Computed values

hexagonal Tb$_5$Si$_3$B (P6$_3$/mcm); r2SCAN; small-sphere absorption in water over the 400–700 nm range 17 μm²/μm³; small-sphere absorption in water over the 700–1350 nm range 7.0 μm²/μm³
tetragonal Os$_4$NdB$_4$ (P4$_2$/n); r2SCAN; small-sphere absorption in water over the 400–700 nm range 8.7 μm²/μm³; small-sphere absorption in water over the 700–1350 nm range 3.4 μm²/μm³
orthorhombic WErC$_2$ (Pnma); r2SCAN; small-sphere absorption in water over the 400–700 nm range 13 μm²/μm³; small-sphere absorption in water over the 700–1350 nm range 7.0 μm²/μm³
hexagonal RhTi$_3$C$_2$ (P6$_3$/mmc); r2SCAN; small-sphere absorption in water over the 400–700 nm range 13 μm²/μm³; small-sphere absorption in water over the 700–1350 nm range 4.7 μm²/μm³
tetragonal NiSrAsH (P4/nmm); r2SCAN; small-sphere absorption in water over the 400–700 nm range 19 μm²/μm³; small-sphere absorption in water over the 700–1350 nm range 13 μm²/μm³
orthorhombic Ga$_2$PdMgSr (Imm2); r2SCAN; small-sphere absorption in water over the 400–700 nm range 21 μm²/μm³; small-sphere absorption in water over the 700–1350 nm range 4.9 μm²/μm³
MgNb2Rh2 (P4/mbm); r2SCAN; small-sphere absorption in water over the 400–700 nm range 11 μm²/μm³; small-sphere absorption in water over the 700–1350 nm range 4.0 μm²/μm³
tetragonal Sn$_2$AlY (P4/mmm); r2SCAN; small-sphere absorption in water over the 400–700 nm range 12 μm²/μm³; small-sphere absorption in water over the 700–1350 nm range 2.9 μm²/μm³
La2Zn3GaGe4 (P-4m2); r2SCAN; small-sphere absorption in water over the 400–700 nm range 11 μm²/μm³; small-sphere absorption in water over the 700–1350 nm range 3.8 μm²/μm³
hexagonal Tc$_2$Th (P6$_3$/mmc); r2SCAN; small-sphere absorption in water over the 400–700 nm range 8.4 μm²/μm³; small-sphere absorption in water over the 700–1350 nm range 2.7 μm²/μm³
V2NiRh5 (I4/mmm); r2SCAN; small-sphere absorption in water over the 400–700 nm range 6.1 μm²/μm³; small-sphere absorption in water over the 700–1350 nm range 1.9 μm²/μm³
orthorhombic ZnNi$_3$ (Pmmn); r2SCAN; small-sphere absorption in water over the 400–700 nm range 19 μm²/μm³; small-sphere absorption in water over the 700–1350 nm range 3.8 μm²/μm³
orthorhombic Ga$_8$Ru$_3$Y$_3$ (Immm); r2SCAN; small-sphere absorption in water over the 400–700 nm range 14 μm²/μm³; small-sphere absorption in water over the 700–1350 nm range 5.5 μm²/μm³
monoclinic NiLa$_2$PN (P2$_1$/m); r2SCAN; small-sphere absorption in water over the 400–700 nm range 14 μm²/μm³; small-sphere absorption in water over the 700–1350 nm range 5.0 μm²/μm³
monoclinic ZnAgRhLa$_2$ (P2$_1$/m); r2SCAN; small-sphere absorption in water over the 400–700 nm range 18 μm²/μm³; small-sphere absorption in water over the 700–1350 nm range 5.9 μm²/μm³
cubic NiFe$_{15}$ (Pm-3m); r2SCAN; small-sphere absorption in water over the 400–700 nm range 15 μm²/μm³; small-sphere absorption in water over the 700–1350 nm range 5.8 μm²/μm³
tetragonal Sn$_9$InLa$_2$ (P4/mmm); r2SCAN; small-sphere absorption in water over the 400–700 nm range 9.6 μm²/μm³; small-sphere absorption in water over the 700–1350 nm range 1.6 μm²/μm³
hexagonal SnAgTm (P-62m); r2SCAN; small-sphere absorption in water over the 400–700 nm range 11 μm²/μm³; small-sphere absorption in water over the 700–1350 nm range 3.9 μm²/μm³
orthorhombic Al$_9$Ni$_3$Y$_2$ (Cmcm); r2SCAN; small-sphere absorption in water over the 400–700 nm range 9.4 μm²/μm³; small-sphere absorption in water over the 700–1350 nm range 3.2 μm²/μm³
Ti2MoZn (P4/mmm); r2SCAN; small-sphere absorption in water over the 400–700 nm range 10 μm²/μm³; small-sphere absorption in water over the 700–1350 nm range 5.5 μm²/μm³
rhombohedral Y$_8$GeP$_3$Se$_4$ (R-3m); r2SCAN; small-sphere absorption in water over the 400–700 nm range 12 μm²/μm³; small-sphere absorption in water over the 700–1350 nm range 18 μm²/μm³
cubic RuTa$_{15}$ (Pm-3m); r2SCAN; small-sphere absorption in water over the 400–700 nm range 15 μm²/μm³; small-sphere absorption in water over the 700–1350 nm range 5.3 μm²/μm³
orthorhombic Co$_2$MgB$_6$ (Immm); r2SCAN; small-sphere absorption in water over the 400–700 nm range 17 μm²/μm³; small-sphere absorption in water over the 700–1350 nm range 4.3 μm²/μm³
monoclinic Sn$_2$PtCa (P2$_1$/m); r2SCAN; small-sphere absorption in water over the 400–700 nm range 19 μm²/μm³; small-sphere absorption in water over the 700–1350 nm range 8.4 μm²/μm³